Calculated properties

1. gas-phase reaction Zr(SiMe3)4 → Zr(SiMe3)3 + SiMe3: a collision-limit estimate on ωB97M-V//PBE0-D3(BJ) (remark: not checked against measurements) log10 of the upper-bound first-order rate constant (s⁻¹) in the high-pressure limit at 200 °C -6.3, log10 of the upper-bound first-order rate constant (s⁻¹) in the high-pressure limit at 300 °C -1.7, log10 of the upper-bound first-order rate constant (s⁻¹) in the high-pressure limit at 400 °C 1.6
2. gas-phase reaction GaCl2(NiPr2) → GaCl2 + NiPr2: a collision-limit estimate on ωB97M(2)//PBE0-D3(BJ) (remark: not checked against measurements) log10 of the upper-bound first-order rate constant (s⁻¹) in the high-pressure limit at 200 °C -14.8, log10 of the upper-bound first-order rate constant (s⁻¹) in the high-pressure limit at 300 °C -8.7, log10 of the upper-bound first-order rate constant (s⁻¹) in the high-pressure limit at 400 °C -4.4
3. the gas-phase reaction Zr(NiPr2)(OMe)3 → Zr(OMe)3 + NiPr2: a collision-limit estimate on ωB97M(2)//PBE0-D3(BJ) (remark: not checked against measurements) log10 of the upper-bound first-order rate constant (s⁻¹) in the high-pressure limit at 200 °C -19.3, log10 of the upper-bound first-order rate constant (s⁻¹) in the high-pressure limit at 300 °C -12.3, log10 of the upper-bound first-order rate constant (s⁻¹) in the high-pressure limit at 400 °C -7.5
4. gas-phase reaction La(iBu)Cl2 → LaCl2 + iBu: a collision-limit estimate on CCSD(T)//PBE0-D3(BJ) (remark: not checked against measurements) log10 of the upper-bound first-order rate constant (s⁻¹) in the high-pressure limit at 200 °C -11.3, log10 of the upper-bound first-order rate constant (s⁻¹) in the high-pressure limit at 300 °C -5.9, log10 of the upper-bound first-order rate constant (s⁻¹) in the high-pressure limit at 400 °C -2.1